Computed values

HSE06 run on monoclinic RbNa2MnH6 in P21/c finished: calculated electronic band gap = 2.61 eV
r2SCAN run on cubic RhSBr in F-43m finished: E(VB) − E(VB−1) = 0.00 eV